Computed values

Co₁₅Ti₈Si₈ (space group F4̄3m, cubic)
functional: r2SCAN
volume: 12 Å³ per atom

Li3Nb4O8 (space group P-3m1)
functional: r2SCAN
density: 5.66 g/cm³
energy above competing phases: 73 meV/atom
cohesive energy: 6.10 eV/atom
states at Fermi level: 0.20 per eV per atom

Pt₂Ir₆B₈IBr₂ (001) surface (space group P1̄, triclinic)
functional: PBEsol
surface energy: 0.0 J/m²

BaSi7N10 (space group P1)
functional: r2SCAN
density: 3.90 g/cm³
energy above competing phases: 104 meV/atom
cohesive energy: 5.83 eV/atom

Bi₂₄Pd₇RhBa (112̄3) surface (space group R3, rhombohedral)
functional: r2SCAN+rVV10
surface energy: 0.7 J/m²

RhCsGeSeS₃ (0001) surface (space group R3̄, rhombohedral)
functional: r2SCAN
surface energy: 0.1 J/m²

Sn₄In₈Zn₃TcP₁₆ (112) surface (space group P4̄m2, tetragonal)
functional: r2SCAN
surface energy: 0.7 J/m²

Ni25RhPd5AuGe30BAs (space group Pm)
functional: r2SCAN
formation energy: -0.3 eV per atom

NbAgCs₂S₄ (space group Fddd, orthorhombic)
functional: r2SCAN+rVV10
density-of-states mass of the electrons: 5.26 mₑ
density-of-states mass of the holes: 5.35 mₑ
electrons' least distance to the next band, among the states near their edge: 0.00 eV
electron mass in the lightest direction: 2.24 mₑ
electron mass in the heaviest direction: 6.27 mₑ
distance from the electrons' edge to the other spin's: 0.00 eV

AlLa₅BaO₂Te (space group P4/mmm, tetragonal)
functional: r2SCAN+rVV10
formation energy: -1.6 eV per atom

Y3AgSiSe7 (space group R3)
functional: r2SCAN+rVV10, without spin-orbit coupling, averaged at 300 K, over all directions
mean hole mass: 1.18 mₑ

GeSeS (space group I2₁2₁2₁, orthorhombic)
functional: a fit to the RPA's screening (on r2SCAN's bands)
inverse range of the screening: 1.21 Å⁻¹

CuAu-I AlGaAs₂
functional: r2SCAN
formation energy: -0.5 eV per atom

Cu₂RuNi₉ (space group P3̄m1, trigonal)
functional: r2SCAN
shear modulus: 95 GPa
Young's modulus: 248 GPa

AgCuAl2Se4 (space group I-42m)
functional: r2SCAN
calculated least direct gap: 1.09 eV

Y5Bi4Se (space group I4/m)
functional: r2SCAN+rVV10
bulk modulus: 64 GPa